formula, space group, method, volume [Å^3/atom]
Mg46N31H3, "P1, triclinic", r2SCANh, 12.2
MgTlAs, P4/nmm, r²SCAN, 25.6